Simulation summary

1. ScNiGe (space group No. 62): PET-OMat-S (machine-learned potential) mean atomic volume 15.7 Å³ per atom